Relaxed structures from a DFT study of CoCp(CO)2 adsorbed on GaN(0001), with OH on three in four of the top Ga atoms and H2O on the rest

They can include metastable forms and reference structures, such as a clean host or a free molecule. Learned potentials proposed many of the starting structures, and made any amorphous part.

A slab (C7CoGa48H29N48O14), relaxed in r2SCAN+rVV10 with the first 57 atoms held:
147
Lattice="11.0056 0 0 -5.5028 9.5311 0 0 0 33" pbc="T T F"
H 1.828 0.011 5
H -0.904 1.588 5.001
H 1.827 3.166 5.001
H 7.331 3.188 5
H 4.599 4.765 5.001
H 7.33 6.343 5
H 1.828 6.365 5.001
H -0.904 7.942 5.001
H 1.827 9.52 5.001
N 7.339 0.003 6.021
N 4.586 1.588 5.954
N 10.085 1.588 6.021
N 1.836 3.18 6.021
N 7.339 3.174 6.02
N -0.917 4.766 5.954
N 4.582 4.765 6.021
N -3.667 6.357 6.02
N 1.836 6.351 6.021
N -0.921 7.942 6.021
N 4.586 7.942 5.954
N -3.667 9.528 6.02
Ga 3.708 0.068 6.604
Ga 0.917 1.588 6.64
Ga 6.341 1.589 6.604
Ga 3.708 3.109 6.604
Ga -1.795 3.245 6.604
Ga 0.839 4.766 6.604
Ga 6.42 4.765 6.64
Ga -1.795 6.286 6.604
Ga 3.708 6.422 6.604
Ga 0.917 7.942 6.64
Ga 6.342 7.943 6.604
Ga 3.708 9.463 6.603
N 3.668 0 8.56
N 9.171 0 8.56
N 0.917 1.589 8.56
N 6.42 1.589 8.56
N -1.834 3.177 8.56
N 3.668 3.177 8.56
N 0.917 4.766 8.56
N 6.42 4.766 8.56
N -1.834 6.354 8.56
N 3.668 6.354 8.56
N -4.586 7.943 8.56
N 0.917 7.943 8.56
Ga 1.834 0 9.198
Ga 7.337 0 9.198
Ga -0.917 1.589 9.198
Ga 4.586 1.589 9.198
Ga 1.834 3.177 9.198
Ga 7.337 3.177 9.198
Ga -0.917 4.766 9.198
Ga 4.586 4.766 9.198
Ga -3.668 6.354 9.198
Ga 1.834 6.354 9.198
Ga -0.917 7.943 9.198
Ga 4.586 7.943 9.198
N -0.913 1.602 11.132
N 1.836 3.173 11.142
N 7.337 3.163 11.145
N -0.918 4.774 11.143
N 4.585 4.769 11.141
N 7.34 6.341 11.133
N 1.827 6.358 11.142
N -0.912 7.94 11.146
N 4.586 7.955 11.134
N -3.666 9.525 11.129
N 4.59 1.591 11.153
N 1.823 9.528 11.152
Ga 9.169 0.021 11.771
Ga 0.919 1.575 11.776
Ga 6.419 1.583 11.827
Ga -1.831 3.19 11.796
Ga 3.67 3.177 11.784
Ga 0.912 4.764 11.788
Ga 6.427 4.753 11.78
Ga -1.837 6.356 11.806
Ga 3.663 6.37 11.762
Ga -4.578 7.931 11.767
Ga 0.913 7.939 11.821
Ga -1.835 9.528 11.789
N 9.181 0.04 13.704
N 0.932 1.566 13.705
N -1.831 3.2 13.733
N 6.418 4.736 13.71
N 0.92 4.755 13.734
N 3.674 6.39 13.705
N 6.425 7.918 13.699
N -1.843 9.529 13.719
N 6.412 1.57 13.804
N 3.669 3.196 13.752
N -1.854 6.356 13.752
N 0.915 7.924 13.778
Ga 1.822 3.163 14.303
Ga 4.595 4.792 14.273
Ga 4.599 7.981 14.264
Ga -0.9 1.622 14.362
Ga 4.558 1.577 14.395
Ga 7.35 3.167 14.403
Ga -0.917 4.779 14.412
Ga 1.847 6.335 14.388
Ga 7.316 6.337 14.386
Ga -0.941 7.946 14.401
Ga -3.668 9.508 14.368
Ga 1.86 9.507 14.41
O 4.205 1.636 16.209
O -0.565 1.787 16.161
O 1.859 2.853 16.221
O 7.611 3.381 16.21
O -0.666 5.081 16.203
O 4.578 5.087 16.185
O 2.196 6.104 16.186
O 6.966 6.182 16.205
O -1.062 8.198 16.214
O 4.691 8.228 16.185
O -3.932 9.344 16.191
O 2.302 9.414 16.195
H 2.662 2.264 16.397
H 0.999 2.372 16.435
H 3.696 5.554 16.391
H 5.399 5.656 16.37
H 5.561 8.725 16.379
H 3.877 8.765 16.423
H 7.348 5.32 16.46
H -3.257 8.745 16.545
H 4.286 0.739 16.572
H 1.451 5.656 16.614
H 9.671 2.091 16.657
H -0.938 7.354 16.671
H 1.635 8.989 16.748
H 7.01 2.894 16.792
H -1.201 4.504 16.759
H 4.351 3.362 17.979
H 6.226 5.17 18.659
O 9.356 2.806 18.899
C 4.818 3.47 18.943
O 1.023 9.21 18.901
C 6.559 0.807 19.134
C 8.24 2.667 19.151
C 5.809 4.405 19.297
Co 6.574 2.479 19.504
H 3.937 1.782 20.116
C 4.616 2.621 20.079
C 6.2 4.155 20.663
C 5.44 3.073 21.156
H 6.956 4.701 21.206
H 5.499 2.642 22.142

A slab (C7CoGa48H29N48O14), relaxed in r2SCAN+rVV10 with the first 57 atoms held:
147
Lattice="11.0056 0 0 -5.5028 9.5311 0 0 0 33" pbc="T T F"
H 1.828 0.011 5
H -0.904 1.588 5.001
H 1.827 3.166 5.001
H 7.331 3.188 5
H 4.599 4.765 5.001
H 7.33 6.343 5
H 1.828 6.365 5.001
H -0.904 7.942 5.001
H 1.827 9.52 5.001
N 7.339 0.003 6.021
N 4.586 1.588 5.954
N 10.085 1.588 6.021
N 1.836 3.18 6.021
N 7.339 3.174 6.02
N -0.917 4.766 5.954
N 4.582 4.765 6.021
N -3.667 6.357 6.02
N 1.836 6.351 6.021
N -0.921 7.942 6.021
N 4.586 7.942 5.954
N -3.667 9.528 6.02
Ga 3.708 0.068 6.604
Ga 0.917 1.588 6.64
Ga 6.341 1.589 6.604
Ga 3.708 3.109 6.604
Ga -1.795 3.245 6.604
Ga 0.839 4.766 6.604
Ga 6.42 4.765 6.64
Ga -1.795 6.286 6.604
Ga 3.708 6.422 6.604
Ga 0.917 7.942 6.64
Ga 6.342 7.943 6.604
Ga 3.708 9.463 6.603
N 3.668 0 8.56
N 9.171 0 8.56
N 0.917 1.589 8.56
N 6.42 1.589 8.56
N -1.834 3.177 8.56
N 3.668 3.177 8.56
N 0.917 4.766 8.56
N 6.42 4.766 8.56
N -1.834 6.354 8.56
N 3.668 6.354 8.56
N -4.586 7.943 8.56
N 0.917 7.943 8.56
Ga 1.834 0 9.198
Ga 7.337 0 9.198
Ga -0.917 1.589 9.198
Ga 4.586 1.589 9.198
Ga 1.834 3.177 9.198
Ga 7.337 3.177 9.198
Ga -0.917 4.766 9.198
Ga 4.586 4.766 9.198
Ga -3.668 6.354 9.198
Ga 1.834 6.354 9.198
Ga -0.917 7.943 9.198
Ga 4.586 7.943 9.198
N -0.913 1.602 11.133
N 1.837 3.172 11.142
N 7.337 3.164 11.146
N -0.916 4.775 11.14
N 4.585 4.769 11.142
N 7.338 6.341 11.133
N 1.829 6.358 11.14
N -0.913 7.941 11.144
N 4.584 7.957 11.136
N -3.667 9.525 11.129
N 4.591 1.591 11.155
N 1.823 9.53 11.152
Ga 9.166 0.023 11.775
Ga 0.919 1.575 11.778
Ga 6.419 1.584 11.831
Ga -1.829 3.192 11.792
Ga 3.671 3.178 11.786
Ga 0.914 4.765 11.784
Ga 6.426 4.753 11.783
Ga -1.837 6.357 11.803
Ga 3.664 6.37 11.763
Ga -4.58 7.932 11.766
Ga 0.914 7.939 11.816
Ga -1.835 9.527 11.789
N 9.176 0.044 13.711
N 0.931 1.565 13.709
N -1.823 3.205 13.726
N 6.416 4.737 13.717
N 0.924 4.755 13.726
N -1.854 6.358 13.746
N 3.675 6.39 13.707
N 6.422 7.921 13.698
N -1.845 9.526 13.719
N 6.414 1.575 13.812
N 3.669 3.198 13.755
N 0.916 7.923 13.767
Ga 1.821 3.165 14.301
Ga 4.594 4.795 14.282
Ga 4.596 7.984 14.266
Ga -0.899 1.626 14.365
Ga 4.556 1.577 14.395
Ga 7.362 3.174 14.402
Ga -0.912 4.783 14.408
Ga 1.847 6.336 14.384
Ga 7.318 6.34 14.38
Ga -0.936 7.943 14.398
Ga -3.669 9.506 14.37
Ga 1.854 9.505 14.413
O 4.172 1.609 16.203
O -0.636 1.82 16.177
O 1.849 2.858 16.222
O 7.733 3.361 16.192
O -0.591 5.133 16.178
O 4.571 5.071 16.201
O 2.182 6.116 16.187
O 6.984 6.247 16.199
O -1.012 8.19 16.214
O 4.669 8.231 16.185
O 2.207 9.334 16.219
O -3.97 9.364 16.192
H 2.647 2.26 16.394
H 0.988 2.391 16.442
H 3.688 5.531 16.413
H 5.366 5.648 16.416
H 3.851 8.749 16.433
H 5.532 8.74 16.383
H 4.23 0.7 16.544
H 7.424 5.441 16.517
H 9.583 2.234 16.562
H 1.422 5.663 16.589
H -0.93 7.328 16.649
H -3.349 8.721 16.566
H 1.592 8.707 16.623
H 7.032 3.158 16.827
H -1.163 4.671 16.801
H 6.49 1.221 17.847
H 4.178 2.414 18.522
C 6.228 1.625 18.814
O -1.822 4.598 18.916
O 5.288 6.12 19.065
C 5.012 2.235 19.182
C 8.129 4.192 19.153
C 5.807 5.106 19.224
Co 6.565 3.585 19.479
H 8.098 1.299 19.997
C 7.082 1.662 19.964
C 5.099 2.614 20.57
C 6.366 2.235 21.061
H 4.325 3.118 21.128
H 6.742 2.386 22.059

A slab (C7CoGa48H29N48O14), relaxed in r2SCAN+rVV10 with the first 57 atoms held:
147
Lattice="11.0056 0 0 -5.5028 9.5311 0 0 0 33" pbc="T T F"
H 1.828 0.011 5
H -0.904 1.588 5.001
H 1.827 3.166 5.001
H 7.331 3.188 5
H 4.599 4.765 5.001
H 7.33 6.343 5
H 1.828 6.365 5.001
H -0.904 7.942 5.001
H 1.827 9.52 5.001
N 7.339 0.003 6.021
N 4.586 1.588 5.954
N 10.085 1.588 6.021
N 1.836 3.18 6.021
N 7.339 3.174 6.02
N -0.917 4.766 5.954
N 4.582 4.765 6.021
N -3.667 6.357 6.02
N 1.836 6.351 6.021
N -0.921 7.942 6.021
N 4.586 7.942 5.954
N -3.667 9.528 6.02
Ga 3.708 0.068 6.604
Ga 0.917 1.588 6.64
Ga 6.341 1.589 6.604
Ga 3.708 3.109 6.604
Ga -1.795 3.245 6.604
Ga 0.839 4.766 6.604
Ga 6.42 4.765 6.64
Ga -1.795 6.286 6.604
Ga 3.708 6.422 6.604
Ga 0.917 7.942 6.64
Ga 6.342 7.943 6.604
Ga 3.708 9.463 6.603
N 3.668 0 8.56
N 9.171 0 8.56
N 0.917 1.589 8.56
N 6.42 1.589 8.56
N -1.834 3.177 8.56
N 3.668 3.177 8.56
N 0.917 4.766 8.56
N 6.42 4.766 8.56
N -1.834 6.354 8.56
N 3.668 6.354 8.56
N -4.586 7.943 8.56
N 0.917 7.943 8.56
Ga 1.834 0 9.198
Ga 7.337 0 9.198
Ga -0.917 1.589 9.198
Ga 4.586 1.589 9.198
Ga 1.834 3.177 9.198
Ga 7.337 3.177 9.198
Ga -0.917 4.766 9.198
Ga 4.586 4.766 9.198
Ga -3.668 6.354 9.198
Ga 1.834 6.354 9.198
Ga -0.917 7.943 9.198
Ga 4.586 7.943 9.198
N -0.913 1.602 11.132
N 1.836 3.173 11.142
N 7.337 3.163 11.145
N -0.917 4.774 11.142
N 4.585 4.769 11.141
N 7.34 6.341 11.133
N 1.827 6.358 11.142
N -0.912 7.94 11.146
N 4.586 7.955 11.134
N -3.666 9.525 11.13
N 4.59 1.591 11.153
N 1.824 9.528 11.152
Ga 9.169 0.021 11.771
Ga 0.919 1.575 11.776
Ga 6.419 1.583 11.827
Ga -1.83 3.191 11.795
Ga 3.67 3.177 11.784
Ga 0.913 4.765 11.788
Ga 6.428 4.753 11.779
Ga -1.837 6.356 11.807
Ga 3.664 6.37 11.762
Ga -4.578 7.931 11.767
Ga 0.913 7.939 11.821
Ga -1.834 9.528 11.789
N 9.181 0.04 13.704
N 0.932 1.566 13.705
N -1.829 3.202 13.732
N 6.419 4.736 13.71
N 0.92 4.755 13.733
N 3.675 6.39 13.705
N 6.426 7.918 13.7
N -1.843 9.529 13.72
N 6.412 1.57 13.804
N 3.669 3.196 13.752
N -1.853 6.357 13.752
N 0.916 7.924 13.778
Ga 1.822 3.164 14.302
Ga 4.596 4.792 14.272
Ga 4.6 7.981 14.264
Ga -0.9 1.622 14.361
Ga 4.558 1.578 14.396
Ga 7.352 3.167 14.401
Ga -0.916 4.779 14.414
Ga 1.848 6.336 14.388
Ga 7.317 6.337 14.386
Ga -0.939 7.947 14.403
Ga -3.668 9.509 14.368
Ga 1.86 9.507 14.409
O 4.208 1.639 16.211
O -0.573 1.794 16.162
O 1.859 2.856 16.222
O 7.622 3.379 16.206
O -0.66 5.097 16.202
O 4.578 5.085 16.185
O 2.2 6.104 16.185
O 6.969 6.184 16.205
O -1.056 8.194 16.217
O 4.689 8.231 16.185
O -3.934 9.349 16.192
O 2.303 9.418 16.194
H 2.661 2.268 16.4
H 1 2.376 16.438
H 3.694 5.551 16.391
H 5.397 5.654 16.369
H 5.557 8.728 16.379
H 3.874 8.767 16.422
H 7.358 5.324 16.461
H -3.261 8.748 16.547
H 4.287 0.741 16.574
H 9.655 2.111 16.641
H 1.453 5.659 16.614
H -0.943 7.343 16.665
H 7.022 2.9 16.796
H -1.161 4.503 16.772
H 1.637 9.001 16.753
H 4.412 3.326 18
H 6.213 5.24 18.597
O -1.554 3.039 18.868
C 4.889 3.485 18.953
O 1.25 9.309 18.995
C 8.346 2.851 19.14
C 6.747 0.913 19.195
C 5.839 4.476 19.263
Co 6.696 2.594 19.519
C 4.741 2.664 20.119
H 4.103 1.797 20.192
C 6.26 4.287 20.63
H 6.997 4.885 21.144
C 5.558 3.188 21.168
H 5.649 2.791 22.166

A slab (C7CoGa48H29N48O14), relaxed in r2SCAN+rVV10 with the first 57 atoms held:
147
Lattice="11.0056 0 0 -5.5028 9.5311 0 0 0 33" pbc="T T F"
H 1.828 0.011 5
H -0.904 1.588 5.001
H 1.827 3.166 5.001
H 7.331 3.188 5
H 4.599 4.765 5.001
H 7.33 6.343 5
H 1.828 6.365 5.001
H -0.904 7.942 5.001
H 1.827 9.52 5.001
N 7.339 0.003 6.021
N 4.586 1.588 5.954
N 10.085 1.588 6.021
N 1.836 3.18 6.021
N 7.339 3.174 6.02
N -0.917 4.766 5.954
N 4.582 4.765 6.021
N -3.667 6.357 6.02
N 1.836 6.351 6.021
N -0.921 7.942 6.021
N 4.586 7.942 5.954
N -3.667 9.528 6.02
Ga 3.708 0.068 6.604
Ga 0.917 1.588 6.64
Ga 6.341 1.589 6.604
Ga 3.708 3.109 6.604
Ga -1.795 3.245 6.604
Ga 0.839 4.766 6.604
Ga 6.42 4.765 6.64
Ga -1.795 6.286 6.604
Ga 3.708 6.422 6.604
Ga 0.917 7.942 6.64
Ga 6.342 7.943 6.604
Ga 3.708 9.463 6.603
N 3.668 0 8.56
N 9.171 0 8.56
N 0.917 1.589 8.56
N 6.42 1.589 8.56
N -1.834 3.177 8.56
N 3.668 3.177 8.56
N 0.917 4.766 8.56
N 6.42 4.766 8.56
N -1.834 6.354 8.56
N 3.668 6.354 8.56
N -4.586 7.943 8.56
N 0.917 7.943 8.56
Ga 1.834 0 9.198
Ga 7.337 0 9.198
Ga -0.917 1.589 9.198
Ga 4.586 1.589 9.198
Ga 1.834 3.177 9.198
Ga 7.337 3.177 9.198
Ga -0.917 4.766 9.198
Ga 4.586 4.766 9.198
Ga -3.668 6.354 9.198
Ga 1.834 6.354 9.198
Ga -0.917 7.943 9.198
Ga 4.586 7.943 9.198
N -0.912 1.601 11.132
N 1.837 3.171 11.142
N 7.337 3.162 11.147
N -0.916 4.774 11.14
N 4.586 4.769 11.142
N 7.338 6.339 11.133
N 1.829 6.357 11.14
N -0.913 7.94 11.143
N 4.584 7.956 11.136
N -3.667 9.524 11.129
N 4.591 1.59 11.156
N 1.823 9.529 11.152
Ga 9.167 0.022 11.773
Ga 0.919 1.574 11.778
Ga 6.419 1.582 11.832
Ga -1.829 3.191 11.792
Ga 3.671 3.177 11.786
Ga 0.914 4.764 11.784
Ga 6.426 4.752 11.783
Ga -1.837 6.356 11.803
Ga 3.664 6.369 11.763
Ga -4.579 7.931 11.766
Ga 0.913 7.938 11.815
Ga -1.835 9.526 11.788
N 9.178 0.042 13.709
N 0.932 1.563 13.709
N -1.823 3.204 13.725
N 6.417 4.734 13.718
N 0.924 4.753 13.727
N -1.854 6.355 13.746
N 3.675 6.389 13.707
N 6.423 7.918 13.697
N -1.844 9.525 13.719
N 6.414 1.57 13.815
N 3.67 3.196 13.755
N 0.915 7.92 13.766
Ga 1.821 3.163 14.301
Ga 4.594 4.793 14.282
Ga 4.598 7.981 14.265
Ga -0.898 1.625 14.365
Ga 4.554 1.575 14.397
Ga 7.362 3.171 14.402
Ga -0.913 4.781 14.408
Ga 1.847 6.334 14.384
Ga 7.318 6.337 14.382
Ga -0.937 7.942 14.397
Ga -3.669 9.505 14.369
Ga 1.856 9.499 14.41
O 4.164 1.607 16.205
O -0.639 1.818 16.177
O 1.851 2.862 16.222
O 7.735 3.351 16.192
O -0.599 5.133 16.18
O 4.572 5.069 16.2
O 2.176 6.123 16.189
O 6.984 6.24 16.201
O -1.024 8.189 16.212
O 4.678 8.228 16.184
O 2.221 9.307 16.212
O -3.967 9.362 16.192
H 2.655 2.269 16.396
H 0.994 2.392 16.445
H 3.693 5.529 16.418
H 5.369 5.642 16.418
H 3.857 8.748 16.425
H 5.541 8.738 16.378
H 4.208 0.695 16.54
H 7.427 5.435 16.518
H 9.578 2.236 16.557
H 1.418 5.666 16.589
H 1.635 8.648 16.607
H -3.345 8.718 16.562
H -0.94 7.33 16.65
H 7.048 3.117 16.834
H -1.159 4.656 16.802
H 6.375 1.092 17.68
C 6.238 1.412 18.701
H 4.159 2.185 18.752
O -1.805 4.472 18.93
O 5.253 5.808 19.115
C 8.168 4.011 19.16
C 5.077 1.971 19.277
C 5.809 4.811 19.251
Co 6.636 3.32 19.466
H 8.25 1.032 19.592
C 7.235 1.376 19.723
C 5.337 2.23 20.672
C 6.663 1.848 20.951
H 4.639 2.667 21.369
H 7.17 1.931 21.899

A slab (C7CoGa48H29N48O14), relaxed in r2SCAN+rVV10 with the first 57 atoms held:
147
Lattice="11.0056 0 0 -5.5028 9.5311 0 0 0 33" pbc="T T F"
H 1.828 0.011 5
H -0.904 1.588 5.001
H 1.827 3.166 5.001
H 7.331 3.188 5
H 4.599 4.765 5.001
H 7.33 6.343 5
H 1.828 6.365 5.001
H -0.904 7.942 5.001
H 1.827 9.52 5.001
N 7.339 0.003 6.021
N 4.586 1.588 5.954
N 10.085 1.588 6.021
N 1.836 3.18 6.021
N 7.339 3.174 6.02
N -0.917 4.766 5.954
N 4.582 4.765 6.021
N -3.667 6.357 6.02
N 1.836 6.351 6.021
N -0.921 7.942 6.021
N 4.586 7.942 5.954
N -3.667 9.528 6.02
Ga 3.708 0.068 6.604
Ga 0.917 1.588 6.64
Ga 6.341 1.589 6.604
Ga 3.708 3.109 6.604
Ga -1.795 3.245 6.604
Ga 0.839 4.766 6.604
Ga 6.42 4.765 6.64
Ga -1.795 6.286 6.604
Ga 3.708 6.422 6.604
Ga 0.917 7.942 6.64
Ga 6.342 7.943 6.604
Ga 3.708 9.463 6.603
N 3.668 0 8.56
N 9.171 0 8.56
N 0.917 1.589 8.56
N 6.42 1.589 8.56
N -1.834 3.177 8.56
N 3.668 3.177 8.56
N 0.917 4.766 8.56
N 6.42 4.766 8.56
N -1.834 6.354 8.56
N 3.668 6.354 8.56
N -4.586 7.943 8.56
N 0.917 7.943 8.56
Ga 1.834 0 9.198
Ga 7.337 0 9.198
Ga -0.917 1.589 9.198
Ga 4.586 1.589 9.198
Ga 1.834 3.177 9.198
Ga 7.337 3.177 9.198
Ga -0.917 4.766 9.198
Ga 4.586 4.766 9.198
Ga -3.668 6.354 9.198
Ga 1.834 6.354 9.198
Ga -0.917 7.943 9.198
Ga 4.586 7.943 9.198
N 7.336 0 11.149
N -0.911 1.599 11.138
N 1.835 3.171 11.14
N 7.333 3.165 11.138
N -0.919 4.775 11.135
N 4.585 4.769 11.137
N 7.331 6.349 11.139
N 1.833 6.351 11.133
N -0.914 7.943 11.146
N 4.588 7.959 11.143
N -3.664 9.52 11.142
N 4.587 1.586 11.155
Ga 9.173 0.02 11.794
Ga 0.922 1.576 11.781
Ga 6.418 1.584 11.818
Ga -1.835 3.191 11.784
Ga 3.671 3.179 11.78
Ga 0.911 4.764 11.779
Ga 6.424 4.753 11.778
Ga -1.842 6.354 11.795
Ga 3.668 6.37 11.768
Ga 0.923 7.935 11.791
Ga 6.419 7.935 11.796
Ga -1.834 9.527 11.801
N 9.182 0.044 13.745
N 0.944 1.564 13.713
N -1.839 3.205 13.711
N 3.672 3.194 13.739
N 6.415 4.735 13.704
N 0.914 4.752 13.72
N -1.858 6.353 13.736
N 3.682 6.389 13.703
N 0.933 7.915 13.726
N 6.41 1.571 13.786
N 6.419 7.931 13.754
N -1.833 9.522 13.759
Ga 1.829 3.172 14.295
Ga 4.594 4.79 14.28
Ga -0.906 7.922 14.348
Ga 4.591 7.98 14.342
Ga -0.894 1.638 14.361
Ga 4.57 1.591 14.401
Ga 7.35 3.167 14.395
Ga -0.922 4.77 14.399
Ga 1.853 6.33 14.373
Ga 7.318 6.326 14.391
Ga -3.663 9.511 14.386
Ga 1.84 9.505 14.387
O -0.536 2.063 16.1
O 4.248 1.79 16.208
O 1.887 2.955 16.217
O 7.572 3.327 16.206
O 4.553 5.044 16.196
O -0.734 5.149 16.189
O 2.151 6.073 16.172
O 6.955 6.18 16.193
O -0.785 7.968 16.187
O 4.292 8.045 16.228
O 2.037 9.312 16.211
O -4.046 9.466 16.213
H 2.715 2.423 16.437
H 1.03 2.477 16.449
H 3.677 5.516 16.396
H 5.362 5.613 16.398
H 3.4 8.512 16.398
H 7.346 5.336 16.488
H -0.784 7.038 16.495
H 1.4 5.599 16.561
H 1.299 8.799 16.572
H 9.712 2.106 16.695
H 6.938 2.822 16.727
H -1.067 4.436 16.746
H 4.416 1.015 16.756
H 4.94 8.311 16.988
H -1.958 8.566 16.995
C -3.83 9.069 17.437
O -2.577 8.817 17.761
C 10.411 0.584 18.585
O 9.66 1.47 18.649
H 4.792 6.134 18.695
H -3.534 6.449 18.744
Co 5.923 8.768 18.754
C 5.346 6.837 19.297
C 6.759 6.982 19.351
C 4.795 7.787 20.195
C -3.922 7.981 20.324
H 3.745 7.968 20.362
H -2.929 8.321 20.568
C 5.874 8.482 20.839
H -5.241 9.274 21.562

A slab (C7CoGa48H29N48O14), relaxed in r2SCAN+rVV10 with the first 57 atoms held:
147
Lattice="11.0056 0 0 -5.5028 9.5311 0 0 0 33" pbc="T T F"
H 1.828 0.011 5
H -0.904 1.588 5.001
H 1.827 3.166 5.001
H 7.331 3.188 5
H 4.599 4.765 5.001
H 7.33 6.343 5
H 1.828 6.365 5.001
H -0.904 7.942 5.001
H 1.827 9.52 5.001
N 7.339 0.003 6.021
N 4.586 1.588 5.954
N 10.085 1.588 6.021
N 1.836 3.18 6.021
N 7.339 3.174 6.02
N -0.917 4.766 5.954
N 4.582 4.765 6.021
N -3.667 6.357 6.02
N 1.836 6.351 6.021
N -0.921 7.942 6.021
N 4.586 7.942 5.954
N -3.667 9.528 6.02
Ga 3.708 0.068 6.604
Ga 0.917 1.588 6.64
Ga 6.341 1.589 6.604
Ga 3.708 3.109 6.604
Ga -1.795 3.245 6.604
Ga 0.839 4.766 6.604
Ga 6.42 4.765 6.64
Ga -1.795 6.286 6.604
Ga 3.708 6.422 6.604
Ga 0.917 7.942 6.64
Ga 6.342 7.943 6.604
Ga 3.708 9.463 6.603
N 3.668 0 8.56
N 9.171 0 8.56
N 0.917 1.589 8.56
N 6.42 1.589 8.56
N -1.834 3.177 8.56
N 3.668 3.177 8.56
N 0.917 4.766 8.56
N 6.42 4.766 8.56
N -1.834 6.354 8.56
N 3.668 6.354 8.56
N -4.586 7.943 8.56
N 0.917 7.943 8.56
Ga 1.834 0 9.198
Ga 7.337 0 9.198
Ga -0.917 1.589 9.198
Ga 4.586 1.589 9.198
Ga 1.834 3.177 9.198
Ga 7.337 3.177 9.198
Ga -0.917 4.766 9.198
Ga 4.586 4.766 9.198
Ga -3.668 6.354 9.198
Ga 1.834 6.354 9.198
Ga -0.917 7.943 9.198
Ga 4.586 7.943 9.198
N -0.913 1.603 11.133
N 1.837 3.172 11.142
N 7.337 3.164 11.146
N -0.917 4.775 11.142
N 4.586 4.77 11.141
N 7.34 6.341 11.134
N 1.83 6.357 11.139
N -0.912 7.941 11.145
N 4.585 7.956 11.136
N -3.667 9.525 11.13
N 4.59 1.59 11.153
N 1.825 9.529 11.151
Ga 9.168 0.023 11.774
Ga 0.918 1.576 11.777
Ga 6.419 1.583 11.826
Ga -1.83 3.191 11.795
Ga 3.672 3.178 11.784
Ga 0.914 4.765 11.782
Ga 6.427 4.753 11.782
Ga -1.837 6.359 11.807
Ga 3.665 6.369 11.764
Ga -4.579 7.931 11.768
Ga 0.915 7.938 11.815
Ga -1.834 9.527 11.79
N 9.181 0.044 13.71
N 0.931 1.567 13.708
N -1.826 3.204 13.733
N 6.418 4.735 13.716
N 0.925 4.755 13.725
N 3.676 6.388 13.708
N 6.423 7.917 13.7
N -1.842 9.527 13.722
N 6.413 1.572 13.802
N 3.672 3.197 13.75
N -1.852 6.362 13.754
N 0.92 7.922 13.765
Ga 1.826 3.165 14.294
Ga 4.597 4.793 14.287
Ga 4.597 7.98 14.267
Ga -0.895 1.624 14.372
Ga 4.558 1.579 14.396
Ga 7.356 3.168 14.397
Ga -0.907 4.784 14.402
Ga 1.847 6.336 14.386
Ga 7.316 6.337 14.387
Ga -0.929 7.946 14.404
Ga -3.667 9.505 14.365
Ga 1.857 9.507 14.406
O 4.211 1.614 16.213
O -0.635 1.817 16.188
O 1.874 2.873 16.216
O 7.614 3.34 16.216
O 4.517 5.04 16.203
O -0.565 5.066 16.178
O 2.174 6.096 16.188
O 6.997 6.212 16.201
O 4.637 8.234 16.186
O -0.955 8.25 16.214
O -4.008 9.397 16.176
O 2.227 9.374 16.208
H 2.679 2.287 16.398
H 1.019 2.405 16.441
H 3.616 5.49 16.403
H 3.803 8.745 16.417
H 5.487 8.76 16.38
H 4.289 0.696 16.529
H 7.322 5.337 16.482
H 5.281 5.619 16.466
H 9.604 2.28 16.557
H 1.412 5.651 16.593
H -3.418 8.774 16.627
H 6.967 2.851 16.737
H -0.889 7.421 16.706
H 1.538 8.878 16.668
H -1.283 4.847 16.78
H 0.312 0.998 18.35
H 2.997 1.062 18.436
O -1.771 6.492 18.694
O 5.141 6.388 18.846
C -2.596 7.233 19.013
C 5.954 7.164 19.096
C 0.933 0.712 19.186
C 2.338 0.736 19.225
Co -3.838 8.305 19.497
C 0.478 0.164 20.436
C 2.755 0.209 20.5
H 4.949 9.522 20.7
H 3.779 0.081 20.815
C -3.899 9.424 21.262
H -3.918 9.014 22.259
